Sn in place of one Co atom 0.9 Å below the Co/Si-terminated CoSi(100) surface, Sn relaxes off the site by rev-vdW-DF2 -> height of Sn above the clean surface's top atoms 1.39 Å, displacement of Sn from the lattice site 2.25 Å, distance from Sn to the nearest Si 2.65 Å, distance from Sn to the nearest Co 2.82 Å, Bader charge of Sn 0.33 e, largest displacement of a host atom 0.17 Å
hydroxylated m-HfO2(-111) with terminal and bridging OH coverages of 2.3 and 2.3 nm⁻², Sn atom (in C8H25N4Sn; bonded to 4 N, and to 2 O of the surface) of reacted Sn(NMe2)4 (turned into C8H25N4Sn (with H from the slab, on Hf and O)), surface coverage 0.76 nm⁻² by PBEsol ΔSCF on r²SCAN+rVV10 geometries (remark: not checked against measurements; other products may be lower) -> core-level Sn 3d5/2 binding-energy shift (relative to Sn bonded to 4 N in gaseous Sn(NMe2)4) 0.32 eV
gas-phase reaction MoCpEt(CO)3 + H2 → MoCpH(CO)3 + C2H6 by transition-state theory on PBE0-D3(BJ) (remark: not checked against measurements; oxidative addition wasn't searched) -> log10 of the rate per molecule in s⁻¹ under 100 Pa of the co-reactant (200 °C) -15.5, log10 of the rate per molecule in s⁻¹ under 100 Pa of the co-reactant (300 °C) -12.0, log10 of the rate per molecule in s⁻¹ under 100 Pa of the co-reactant (400 °C) -9.5
amorphous Si2N2O surface terminated with 1.7 NH2, 3.4 OH and 3.4 NH groups per nm², reaction N-H* + SiHCl3 → N-SiHCl2* + HCl, in-plane cell area 1.18 nm² by HSE06-D3(BJ)//r²SCAN+rVV10 (remark: not checked against measurements; its edge-sharing tetrahedra may be unusually reactive; one patch of a glass that a learned potential made; the product isn't quite the equation's; the slab has a lower form) -> reaction energy (from the separated reactants to the separated products) -0.13 eV
Ru(0001), with a full layer of H in fcc hollows, surface Ru atom (bonded to H and 12 Ru; 2.1 Å below the adsorbate-free surface's top heavy atom; one of 3 alike) beside adsorbed atomic Cl, coverage 0.99 per nm² by RPBE ΔSCF on r²SCAN+rVV10 geometries -> core-level Ru 3d5/2 binding energy (from the Fermi level, calibrated to one measured line) 280.07 eV, core-level Ru 3d5/2 binding-energy shift (relative to the substrate's own line) 0.08 eV
non-crystalline In–Ga–Zn oxide with [In]:[Ga]:[Zn] = 4:2:3, 32 In atoms, no defects, quench #3 by DFT-r2SCAN (remark: such values missed their lab check, which had only other elements; a learned potential made the glass) -> mean size of the quadrupole coupling C_Q of ¹¹⁵In (over all) 198 MHz, mean size of the quadrupole coupling C_Q of ¹¹⁵In (over the 3 bonded to 4 O) 270 MHz, mean size of the quadrupole coupling C_Q of ¹¹⁵In (over the 14 bonded to 5 O) 210 MHz, mean size of the quadrupole coupling C_Q of ¹¹⁵In (over the 14 bonded to 6 O) 177 MHz
bare (100) face of TiN, reaction HfCp2Cl2 → Hf(C5H5)2Cl* + Cl* (HfCp2Cl2 = dichlorobis(cyclopentadienyl)hafnium), in-plane cell area 1.16 nm² by optB88-vdW//r²SCAN+rVV10 (remark: r2SCAN+rVV10 missed its lab check on barriers) -> activation barrier (from the adsorbed state) 0.50 eV, transition-state energy (relative to the separated reactants) -0.74 eV
molybdenum, Si_Mo by RPBE (remark: the same calculation in PBEsol missed its lab check) -> isotropic principal value of the elastic dipole (positive if it expands the crystal) -5.4 eV